Crystal, Space group, Method, Bulk modulus K [GPa], experiment
HgCd2Te3, Cc, r2SCAN+rVV10, 43, -
Pd7Au, Fm-3m, r2SCAN meta-GGA, 179, -
BaMn3Ti18O38, R-3, r2SCAN+U, 178, -
BeGeN2, Pna21, r2SCAN meta-GGA, 208, -
Ti4NbN4, I4/m, r2SCAN meta-GGA, 264, -
PaVO5, Pbcm, r2SCAN+rVV10, 158, -
Ga4SnSb2Te, I-4, r2SCAN+rVV10, 51, -
MgTi3N, Pm-3m, r2SCAN meta-GGA, 149, -
Ti3O5, C2/m, r2SCAN meta-GGA, 168, -
ordered Sr0.25Ca0.75O, Pm-3m, r2SCAN meta-GGA, 110, -
SrMgGe, Pnma, r2SCAN meta-GGA, 44, -
B2 CoAl, Pm-3m, r2SCAN+rVV10, 181, bulk modulus = 162 GPa (CsCl type)
NaCd2, P6/mmm, DFT (PBEsol), 33, -
hafnium carbodiimide, Pbcn, r2SCAN meta-GGA, 57, -
NiGaCrO4, P4_122, r2SCAN+U, 214, -
Sr12Co10O27, P1, r2SCAN+U, 100, -
PdGeF6, R-3, r2SCAN meta-GGA, 36, -
Mn13Fe11O32, P-1, r2SCAN+U, 168, -
YCrO3, Pnma, r2SCAN meta-GGA, 208, "bulk modulus = 208 GPa (GdFeO3-type perovskite, isothermal, from high-pressure compression)"
CsAgZrTe3, P21/m, r2SCAN+rVV10, 26, -
Li2BeSiS4, Pc, r2SCAN+rVV10, 55, -
sodium oxalate, P2_1/c, r2SCAN+rVV10, 47, -
germanium monosulfide, Cmcm, r2SCAN+rVV10, 29, "GeS (alpha-SnS type, Pnma): bulk modulus = 40.7 GPa"
Sc2SnO5, Amm2, r2SCAN meta-GGA, 165, -